Computed values

Compound; Space group; System; Functional; Remark; Result
hydrogen atom adsorbed on the (100) surface of molybdenum; -; most favorable site of the most weakly adsorbed atom at a surface coverage of 15.1 H atoms per nm² (12 per supercell), the rest left on the surface; rev-vdW-DF2; -; "maximum host displacement Δr_max due to all H atoms in the cell 0.29 Å; total host strain energy E_strain from all H atoms in the cell 0.90 eV"
Cl replacing Ni at the coincident-site interface formed by Si-terminated NiSi2(111) and Ta-terminated WC-type TaN(0001); -; 1 solute per 0.88 nm², 7:12 surface unit cell match, twist angle 10.9°, TaN strain -1% and -1%; r²SCAN; "this method missed its lab check; an idealized interface, with no sites tried inside the TaN; the host has moments that may be an artifact; the conductor would break within itself first"; "ΔW_sep per solute atom (Rice-Wang), solute on the TaN fracture surface, negative for embrittlement -4.45 eV; change in work of separation per unit area, solute on the TaN fracture surface -0.81 J/m²"
CuCl(110); -; reaction Cu* + Cl* + NMe3(g) → Cu vacancy + CuCl(NMe3)(g) at a top Cu atom (originally bonded to 3 Cl), surface unit cell of 1.60 nm²; HSE06-D3(BJ)//r²SCAN+rVV10; "not checked against measurements; the whole slab distorted, so it may not be the real surface"; net reaction energy per atom removed 1.08 eV
bare WC(0001), ending in W; -; ordered monolayer of the amine C4H11N (R-NH2 → RNH2*, R = butyl), 5.47 molecules/nm², 2 per cell; rev-vdW-DF2; "this kind of calculation missed its lab check; such tilts were far too large"; average tail tilt angle from the surface normal 3 deg
C2H5 adsorbed on Ru(0001) precovered with 5.9 CH3 per nm²; -; 1.02 nm² cell; RPBE//rev-vdW-DF2; the same calculation in rev-vdW-DF2 missed its lab check on clean surfaces; "formation energy ΔE_f with respect to gaseous CH4 and H2 2.12 eV; coverage-induced change in adsorption energy from the clean surface (positive if weaker) 0.48 eV"
first transition state in the aqueous oxidation of the Si-Si bond of SiHF2-SiH3 (a cluster model of silicon) by H2O2 with HCl; -; "3 further explicit waters, etchant at 1 mol/L, its parts already together, multistep oxidation; at this point: Si-O forms and H transfer"; B3LYP-D4/C-PCM; -; "r(Si–Si_leaving) 2.358 Å; modulus of the imaginary frequency ω_i 378 1/cm; bond-forming Si–O distance 1.913 Å; angle between the incoming and leaving groups at the reaction center 87 deg"
ZB GaAs; -; Li_Ga, charge -2, Td symmetry, atom: the defect's Li, with 4 As as neighbours; r²SCAN; -; "largest wavenumber from the one-atom partial Hessian (rest of the lattice frozen) 436 1/cm; single-atom vibrational frequency along the axis of intermediate stiffness with all other atoms frozen 436 1/cm; lowest principal Einstein frequency of the atom with the rest of the lattice held fixed 436 1/cm"
gaseous Ga(GeH3)Cl2; -; name: dichloro(germyl)gallium; binary-encounter-Bethe (BEB) theory on Hartree-Fock orbitals with an ωB97M-V threshold; this method missed its lab check; peak total electron-impact ionisation cross-section 13.1 Å²
4H-SiC; P63mc, no. 186; Hg_Si, 4H polytype, charge -2, on the Si site with 4 C at 1.89 to 1.90 Å, atom: Si with 4 C at 1.81 to 1.91 Å, 3.1 Å from the defect; r²SCAN ΔSCF; "such values missed their lab check; the frozen core may make Si's shifts 10 to 20% too large"; "Si 2p core-level shift relative to the same site in the perfect crystal -1.00 eV; Si 2p XPS chemical shift vs. the mean of all silicon sites in the defect-free crystal -0.98 eV; initial-state contribution to the Si 2p core-level shift relative to the same site in the perfect crystal -0.99 eV; ΔE_B(Si 2p) due to final-state effects (vs. the same site in the pristine host) -0.01 eV"
the reaction AlH3Br* + ZrBr3* → ZrHBr3* + AlH2Br* on Al-terminated D023-ZrAl3(110); -; -; optB88-vdW//rev-vdW-DF2; the same calculation in rev-vdW-DF2 missed its lab check; activation barrier with respect to the separately adsorbed reactants 0.14 eV
SiH3N(CH3)2* dissociation to SiH2N(CH3)2* + H* on the (111) face of Si-terminated CoSi2 carrying 3.6 CO per nm²; -; 1.12 nm² surface supercell; harmonic transition-state theory on RPBE//rev-vdW-DF2; "may be too fast, as any rise to the separated fragments isn't counted; the reactant is unbound in this method, so this means little"; "log10(k_1/s⁻¹), forward step, T = 200 °C 5.2; log10(k_1/s⁻¹), forward step, T = 300 °C 6.4; log10(k_1/s⁻¹), forward step, T = 400 °C 7.2"
hawleyite (CdS); -; Mn_i; r²SCAN; -; nearest-neighbour distance d_NN of Mn (neighbour: S), charge +2 2.44 Å